formula; space group; functional; remark; mixing enthalpy with respect to Cmcm PbSbO2I and Cmcm PbAsO2I [meV atom⁻¹]
Pb2SbAsO4I2; Amm2; MACE-MPA-0+D3(BJ) (machine-learned potential); doubtful: the cell and its end members may not have kept one structure; 8.815